Simulation summary

According to r2SCAN, orthorhombic N2OSr4 in Cmc21, No. 36 has a net magnetic moment μ of 0.00 μB/atom. According to r2SCAN+U, cubic Cu6LaO24Ta4Tc4 in P23, No. 195 has an E_f of -2.12 eV per atom. At the r2SCAN+U level, monoclinic AsFe2O5 in P21/c, No. 14 shows a shear modulus of 38 GPa and a Young's modulus E of 100 GPa. At the r2SCAN level, rhombohedral Ga2MgO6Ti in R-3, No. 148 shows a V/N of 9.9 Å^3/atom. At the r2SCAN level, Sr6TiRu3TaO18 in R3 shows an E_f of -2.58 eV per atom. At the r2SCAN+rVV10 level, triclinic Ga3S4 in P-1, No. 2 shows a net magnetic moment μ of 0.00 μB/atom. According to r2SCAN+rVV10, trigonal AlO4V in P3121, No. 152 has a bulk elastic modulus of 18 GPa. At the r2SCAN level, rhombohedral Ge6Sb in R-3m, No. 166 shows an E_f of 0.03 eV per atom.